Formula & Space group & Case & experiment & Theory & Remark & Result \\
\hline
orthorhombic ordered Ta₃Te₁.₅S₀.₅ & Amm2 & under 6 GPa pressure & - & r²SCAN+D3(BJ) & - & longest distance from Ta to its first shell of neighbours 3.382 Å; change in volume -7.551 % \\
monoclinic NbSTe & Cm & under 6 GPa pressure & - & rVV10 & - & volume 21.9 Å³ per atom \\
tetragonal La₂Ir₃CuGa₄ & P4̄m2 & +2% (110) biaxial strain & - & r²SCAN & - & strain normal to the (110) plane -3.153 % \\
tetragonal TiNb₂PtCu₆ & P4mm & - & - & r²SCAN & - & volume 13.7 Å³ per atom \\
NbAu7 & Fm-3m & - & - & GGA-PBEsol & - & energy of formation 0.13 eV per atom \\
orthorhombic Y₃GaO₆ & Cmc2₁ & (001)-plane biaxial strain: +2%, cell clamped out of plane & - & r²SCAN & - & energy relative to the unstrained cell 9.873 meV/atom; mean in-plane stress, positive in tension 6.005 GPa \\
tetragonal Ta₂Co₃Al₃ & P4mm & - & - & HSE & - & density of states within about 0.2 eV of the Fermi level 0.352 states/eV per atom \\
triclinic ordered Zn₀.₅Mg₀.₅Se & P1 & - & - & r²SCAN0 & - & calculated band gap 3.87 eV \\
orthorhombic Ti₂TaAl₃ & Cmmm & -3.6% uniaxial deformation along [100] & - & rSCAN & - & density of states within about 0.2 eV of the Fermi level 0.629 states/eV per atom \\
C8H8OSe2 & P-1 & - & - & DD-r²SCANH & - & calculated band gap 3.60 eV \\
Cd5Se4Te & I4/mmm & - & - & GGA-PBEsol & without LO-TO splitting & top optical phonon 161 cm⁻¹ \\
tetragonal ScPd₂Ni & P4/mmm & collinear AFM, moments changing sign from one (110) plane to the next & - & r²SCAN & - & calculated band gap 0.00 eV \\
trigonal TiTaS₂Te₂ & P3m1 & - & - & r²SCAN+D3(BJ) & - & density 6.589 g/cm³; mean distance to the nearest neighbour 2.553 Å; lattice constant a 3.548 Å; lattice constant c 12.67 Å; mean distance from the Ti site to its 3 nearest neighbours 2.402 Å \\
orthorhombic CuHg₂GaSe₄ & Ama2 & - & - & r²SCAN & - & volume 25.4 Å³ per atom \\
Hf2SC MAX phase & P63/mmc & - & a = 3.36, c = 11.99 Å (MAX phase) & r²SCAN & - & density 11.27 g/cm³; mean distance to the nearest neighbour 2.377 Å; lattice constant a 3.372 Å; lattice constant c 12.00 Å; mean distance from the Hf site to its 3 nearest neighbours 2.284 Å \\
orthorhombic In₅GaAs₃Sb₃ & Pmm2 & +0.75% (100) biaxial strain & - & PET-OMat-S (machine-learned potential) & - & volume 32.3 Å³ per atom \\